Simulation summary

PBEsol predicts that a 2D sheet of S4SnZr (+1.5% uniaxial strain in its plane, at right angles to a shortest lattice vector) has a frequency of the lowest Γ-point optical mode (negative values denote imaginary frequencies) of 26.40 cm-1.
PBEsol predicts that Be3O4Zn (I-42m, no. 121) (+1.5% biaxial strain in the (001) plane, other dimensions held) has a strain energy of 4.463 meV per atom and a half-trace of the in-plane stress tensor (compression negative) of 6.267 GPa.
r²SCAN gives HfGeSi2O8 (Pmmm) (at 10 GPa) a hole effective mass m_h* harmonically averaged over directions of 1.622 m_e.
SevenNet-0 (machine-learned potential) gives AlBe (P-6m2, no. 187) an atomic volume of 13 Å³ per atom.
LAK predicts that GeIn4O8 (C2/m, no. 12) has a theoretical direct band gap of 2.131 eV.
PET-OMat-S (machine-learned potential) gives Au3Pd (Pm-3m, no. 221) (on the lattice of NiAu3) a bulk modulus K of 204 GPa.
r²SCAN gives Na2Ni2O3 (P21/c, no. 14) a magnetization M of 0.0 μB per atom.
PET-OMat-S (machine-learned potential) gives EuCo3Ag2 (P6/mmm) a C44 of 40.81 GPa.
HSE06@PBE predicts that a 2D sheet of AsP (+1.5% biaxial strain in its plane) has a theoretical bandgap energy of 1.4 eV.
PBE gives AgC2ZnZr (I-4m2, no. 119) (at 3 GPa) a mean density of states in a window of roughly ±0.2 eV centred on E_F of 0.431 states/eV per atom.
PW91 predicts that hcp Mg (P63/mmc, no. 194) (+2% biaxial strain in the (0001) plane, other dimensions held) has a mean density of states in a window of roughly ±0.2 eV centred on E_F of 0.431 states/eV per atom, a Fermi-surface average of v_F of 10.05 10⁵ m/s, a strain energy of 4.171 meV per atom and a half-trace of the in-plane stress tensor (compression negative) of 1.459 GPa.
MACE-MPA-0 (machine-learned potential) predicts that Mg4GeHfO8 (P3m1) has a bulk modulus K of 100 GPa.